formula, symmetry, method, remark, E_form [eV atom⁻¹], experiment
CuSiBiS, "R3m, #160", PBEsol, -, -0.05, -
manganese cobalt sulfide (MnCoS2), "P-4m2, #115", HSE06, doubtful: it includes the strain energy of another functional's geometry, 0.08, -
magnesium cadmium tin oxide (MgCdSn2O6), "Pm, #6", HSE06, -, -1.75, -
nickel tungsten oxide (NiWO4), "P2/c, #13", r2SCAN, not the ground state, -1.99, formation enthalpy = -270.9 kcal/mol (298 K)
barium thallium arsenide (BaTl2As2), "R-3m, #166", PBEsol, -, -0.41, -
HgMg3SeTe3, "Amm2, #38", LDA, doubtful: it includes the strain energy of another functional's geometry, -0.74, -
intermetallic CaLaIrCu, "Amm2, #38", r2SCAN+SOC, -, -0.43, -
InB3N4, Pm, r2SCAN+SOC, doubtful: it includes the strain energy of another functional's geometry, -0.57, -
intermetallic Cu3Sn, "I4/mmm, #139", HSE06, -, -0.02, Cu3Sn (phase not stated): formation enthalpy = -8 kcal/mol
magnesium zinc cadmium sulfide (MgZnCdS3), "P1, #1", MACE-MPA-0 (machine-learned potential), -, -0.95, -
intermetallic AuZn2Ga, "P4/mmm, #123", WC, -, -0.13, -
rubidium potassium calcium antimonide (RbKCa2Sb2), "P4mm, #99", vdW-DF3-opt2, doubtful: it includes the strain energy of another functional's geometry, -0.85, -
ordered CGe0.4Si0.6, "Imm2, #44", PBEsol, -, 0.65, -
intermetallic Pt5Cu, "P4/mmm, #123", r2SCAN, -, -0.06, -
PbBiO2Cl, "Cmcm, #63", r2SCAN, -, -1.44, -
intermetallic PtPd2Li, "P4/mmm, #123", r2SCAN-L, -, -0.32, -